When the (001) face of CoGeS [P21/c, No. 14] (top layer Ge, then S, from the bulk band edges) is calculated with hybrid DFT (HSE06), the ionization potential is 4.9 eV.
When aluminum replacing germanium (Al_Ge) in SnBe2GeAs4 [I-4, No. 82] (growth conditions giving the lowest defect formation energy) is calculated with r²SCAN with HSE06 band edges, the formation energy with Fermi level in mid gap is -0.28 eV.
When Si on Ga's site in Ba2YGaTe5 [Cmc21] is calculated with r²SCAN+rVV10 with HSE06 band edges (remark: further charges may be stable), the zero phonon line (hole capture at charge 0) is 0.68 eV, the relaxation energy (hole capture at charge 0) is 0.22 eV, the mean phonon energy (hole capture at charge 0) is 22 meV, the lower bound on the Huang Rhys factor (hole capture at charge 0) is 10.0, the classical barrier to nonradiative capture (hole capture at charge 0) is 0.24 eV and the emission peak if radiative (hole capture at charge 0) is 0.46 eV.
When the (10-11) face of MnBa2B6O12 [R-3, No. 148] (top layer O, then O) is calculated with r²SCAN+U, the outer atoms move out from slab middle (O) is -0.91 Å.